formula; symmetry; method; result
Ca2Pd3AuAs4; P-4m2, #115; r2SCAN; "size of the Au NMR quadrupolar coupling CQ 11.4 MHz; highest Au NQR frequency 5.69 MHz"
Rb2CuHgBr5; Cmc21, #36; r²SCAN+rVV10; "size of the Hg NMR quadrupolar coupling CQ 149 MHz; highest Hg NQR frequency 76.7 MHz"
Cu2AuSi; Pmmm, #47; r2SCAN; "size of the Au NMR quadrupolar coupling CQ 36.9 MHz; highest Au NQR frequency 20.4 MHz"
NaOsO2F2; P21/c, #14; r2SCAN; "size of the Os NMR quadrupolar coupling CQ 457 MHz; highest Os NQR frequency 231 MHz"